1. reaction Ru(cyclo[C(CH(CH2)(CH3))CHCHC(CH3)CHCH])(chd)* → Ru(chd)* + cyclo[C(CH(CH2)(CH3))CHCHC(CH3)CHCH]* on Ru(10-15), chd: 1,3-cyclohexadiene: RPBE//rev-vdW-DF2 (remark: this method puts whole depositions too far uphill) reaction energy with each species adsorbed separately -1.58 eV